First-principles data

Calculations on AgCl₄CoCs₂I₂ (C2/m) with DFT (r2SCAN) yield an energy of mixing from Cs2AgCoCl6 and Cs2AgCoI6 in the P-3m1 structure of 1.982 meV/atom.

With hybrid DFT (HSE06), we obtain for In substituting for Ag (10-fold site) in Ag3Te2 (P2) (1 in 18) a substitution energy of -0.94 eV.

Calculations on the (100) surface of CaRuCoAs2 (I-4m2) (7.9 Å film) with DFT (LDA) yield a work function of 4.46 eV.

With LAK, we obtain for Br₆Mg₂Mn (P3̄1m) a magnetic moment of 0.56 μB per atom.

Calculations on ordered ZrSe₀.₅S₀.₅ (Pc) with HSE03 (remark: doubtful: the gap is so narrow that the bands may be crossed or inverted) yield a calculated band gap of 0.14 eV.

Calculations on a two-dimensional structure of ordered PtSe₁.₅Te₀.₅ with DFT (r2SCAN) yield an ionization energy of 5.43 eV.

Calculations on BrClI₄Rb₂W (I4mm) with DFT-PBEsol (remark: doubtful: the cell and its end members may not have kept one structure) yield an energy of mixing from Rb2WClBr5 and Rb2WClI5 in the I4mm structure of -0.940 meV/atom.

Calculations on a (1 0 0) slab of Ti₃W₄ (Fmm2) (t_film = 7.9 Å) with EAM (force field) yield a surface energy of 2.29 J/m².

Calculations on an As-on-P substitution in CaCu₂P₂ (I4/mmm) (substitution level 1/18) with DFT-PBEsol yield a substitution energy of 0.31 eV.

Calculations on a (0 1 0) slab of Ag₅BiPd₆ (Cmmm) (t_film = 18.7 Å) with r²SCAN+rVV10 yield a surface energy of 1.59 J/m².

Calculations on a neutral Co vacancy defect in CoRhV₆ (Pm3̄) (pure-element reservoirs, 32-atom supercell) with BEEF-vdW (remark: doubtful: it includes the strain energy of another functional's geometry) yield a formation energy of 3.65 eV.

Calculations on a (1 0 0) slab of BiNY₂ (P4/nmm) (t_film = 6.8 Å) with r²SCAN+rVV10 yield a density of states within about 0.2 eV of the Fermi level of 0.160 states/eV per atom.